When NaAg$_2$SbS$_3$ (Cc, No. 9) is calculated with r2SCAN+rVV10, the volume is 22 Å³ per atom. We ran r2SCAN+rVV10 on Mg$_3$SbAs (C2/m, No. 12) and found that its volume is 28 Å³ per atom. When MoBrF$_2$ (I4$_1$/amd, No. 141) is calculated with r2SCAN+U, the volume is 24 Å³ per atom. When BaCoMnS$_4$ (I$\bar{4}$, No. 82) is calculated with r2SCAN, the volume is 22 Å³ per atom. We ran r2SCAN on Rb$_2$Sr$_4$PbBi$_2$ (P$\bar{3}$m1, No. 164) and found that its volume is 47 Å³ per atom. When LiAgTe$_2$F$_{10}$ (C2/c, No. 15) is calculated with r2SCAN+D4, the volume is 14 Å³ per atom. We ran r2SCAN on LiBC$_2$O$_4$F$_2$ (Cmcm, No. 63) and found that its volume is 11 Å³ per atom. When Ba$_2$ZnF$_6$ (I4/mmm, No. 139) is calculated with r2SCAN+rVV10, the volume is 15 Å³ per atom.